Crystal  Symmetry  Case  Theory  Remark  Result
Au3Cd  Pm-3m, no. 221  DFT-r2SCAN optimised crystal structure  LAK + Boltzmann transport with a constant relaxation time  the same calculation in r2SCAN missed its lab check on Hall coefficients for a constant mean free path  normal Hall coefficient at 295 K (low field, negative for n-type conduction) -0.377 ×10⁻¹⁰ m³/C
Pd5Pb3  C2/c, no. 15  DFT structure at the r2SCAN level, a axis longest and c shortest  PBEsol + Boltzmann transport with a constant relaxation time  the same calculation in r2SCAN missed its lab check on Hall coefficients for a constant mean free path  ordinary Hall coefficient R_0 in the weak-field limit at 295 K, averaged over directions (negative for electron-like carriers) -0.920 ×10⁻¹⁰ m³/C
Pd7Se2  P21/c  r2SCAN structure, axes b < a < c  HSE06 + Boltzmann transport with a constant mean free path  the same calculation in r2SCAN missed its lab check; the mean Hall coefficient's sign depends on the scattering that is assumed  ordinary Hall coefficient R_0 in the weak-field limit at 295 K, averaged over directions (negative for electron-like carriers) -0.267 ×10⁻¹⁰ m³/C
Rb2Au3  Immm  r2SCAN structure, axes a < b < c  r²SCAN + Boltzmann transport with a constant mean free path  this method missed its lab check; so anisotropic that a polycrystal's value can lie far from the mean  normal Hall coefficient at 295 K (low field along a, negative for n-type conduction) -6.62 ×10⁻¹⁰ m³/C; low-field ordinary Hall constant at 295 K for a field applied along the b direction (positive if hole-like) -7.14 ×10⁻¹⁰ m³/C; ordinary weak-field Hall coefficient at 295 K with the field along the c axis (negative for electron-like carriers) 1.20 ×10⁻¹⁰ m³/C; ordinary Hall coefficient R_0 in the weak-field limit at 295 K, averaged over directions (negative for electron-like carriers) -4.19 ×10⁻¹⁰ m³/C